First-principles data

When NiCuAl2 (Imm2) (+1% uniaxial strain along [001]) is calculated with PBEsol (remark: doubtful), the tension-positive uniaxial stress is 1.191 GPa. We ran PBE on CdCuO2 (R3m) (+0.5% uniaxial strain along [0001]) (remark: doubtful) and found that its tension-positive uniaxial stress is 0.307 GPa.